Ge₂SbInTe₅ (space group P3m1), ordering with P3m1 symmetry, 30% of pairs unlike | rVV10 | cell volume per atom: 31.3 Å3/atom
KSrZrNbO₆ (space group P4/nmm) | r²SCAN | lattice constant a: 5.773 angstrom | lattice constant c: 8.164 angstrom | mass per unit volume: 4.966 g/cc | mean distance to the closest neighbouring atom: 2.174 angstrom | shortest K–neighbor distance in the first coordination shell: 2.878 angstrom | d_max from K to its first coordination shell: 2.895 angstrom